HSE06 predicts that scandium incorporated on the hafnium sublattice next to tantalum incorporated on the hafnium sublattice in o-HfO2 (space group Pca2_1, orthorhombic) (charge -1, spin 1/2, about C1 symmetry, nucleus: Hf with 7 O at 2.03 to 2.26 Å, 3.41 Å from the atom with the most spin) (remark: hardly checked against measurements for such a metal; the electron may be partly the host's own; the isotropic part lacks core polarization) has an A_iso(¹⁷⁷Hf) of 7.00 MHz and a dipolar ¹⁷⁷Hf hyperfine coupling constant T (A∥ = a_iso + 2T) of -0.29 MHz.
r2SCAN on HSE06 geometries gives fluorine incorporated on the oxygen sublattice next to titanium incorporated on the hafnium sublattice in HfZrO4 (space group Pc, monoclinic) (polar orthorhombic phase, Hf and Zr in alternate (001) planes, charge +2, spin 1/2, on the O site with 1 Hf and 2 Zr at a mean 2.11 Å, about C1 symmetry, nucleus: Hf with 7 O at 2.11 to 2.22 Å, 2.16 Å from the atom with the most spin) (remark: hardly checked against measurements for such a metal; the isotropic part lacks core polarization) an A_iso(¹⁷⁷Hf) of -15.5 MHz and a dipolar ¹⁷⁷Hf hyperfine coupling constant T (A∥ = a_iso + 2T) of -0.48 MHz.